Formula; Space group; Case; Functional; Remark; Result
SnSSe; -; sheet, double layer, interlayer rotation 180°, Se at the S top site; PBE+D3(BJ); doubtful; electron affinity (EA) 5.74 eV
Hf2Ti2CN; I-4m2; 1/1 SL; PBEsol; -; DOS within ~0.4 eV of E_F 0.551 states/eV per atom
MoSeTe; -; sheet, double layer, interlayer rotation 180°, Te at the Se top site; PBE+D3(BJ); -; binding energy per unit area between the two layers 0.371 J/m²
ordered PbHf0.5Zr0.5O3; P4mm; 1/1 SL; PBEsol; -; harmonic average of the effective mass of holes over crystal directions 0.566 m₀
Al3PAs2; Imm2; -; PBEsol; -; "lattice parameter a 3.966 angstrom; lattice constant b 11.89 angstrom; lattice parameter c 5.601 angstrom; calculated density 3.292 g/cm³; mean nearest-neighbour (NN) spacing 2.400 angstrom; average distance between As and its 4 nearest neighbours 2.451 angstrom"
tungsten(IV) selenide; -; sheet, double layer, interlayer rotation 180°, Se–Se eclipsed across the interface; LDA; -; electron affinity (EA) 3.92 eV
ordered Hf0.25Zr0.25Ti0.5N; P2/m; 2/2 SL; MACE-MPA-0 (machine-learned potential); -; "G_VRH 126.8 GPa; polycrystalline Young's modulus (Hill) 325.2 GPa; Poisson's ratio from the Hill-averaged bulk and shear moduli 0.282; v_L (polycrystal) 7.209 km/s; transverse wave speed c_T in a polycrystalline solid 3.974 km/s; Debye temperature from elastic constants 594.8 K"
ordered Ta0.5Nb0.5Sb2; P2/c; 2/2 SL; WC; -; calculated electronic band gap 0.00 eV
ordered Sc0.5Ga0.5N; P4/mmm; -; PBE; -; "lattice parameter a 3.120 angstrom; lattice parameter c 4.451 angstrom; calculated density 5.467 g/cm³; mean nearest-neighbour (NN) spacing 2.206 angstrom; average distance between Ga and its 6 nearest neighbours 2.213 angstrom"
LaSiGe; P2/c; 2/2 SL; PET-MAD-S 1.6 (machine-learned potential); -; E_f -0.71 eV/atom
WSeTe; -; sheet, bilayer, 0° twist, Te atop Se; HSE06@PBE; doubtful; VBM depth below vacuum 5.44 eV
ordered Sn0.5Ge0.5S0.25Se0.75; Pm; 4/4 SL; rev-vdW-DF2; -; harmonic average of the effective mass of holes over crystal directions 0.242 m₀
vanadium(IV) telluride; -; sheet, parallel bilayer, Te-on-Te stacking; WC; doubtful: the gap is so narrow that the bands may be crossed or inverted; calculated electronic band gap 0.07 eV
PtClBr; -; sheet, parallel bilayer, Br-on-Br stacking; r2SCAN+rVV10; -; DOS within ~0.2 eV of E_F 1.875 states/eV per atom
PrTaTe; P4/nmm; -; PBEsol; -; volume 23.3 Å³ per atom
TiGaAl2Sb4; P-4m2; -; PET-OMat-S (machine-learned potential); -; E_f -0.02 eV/atom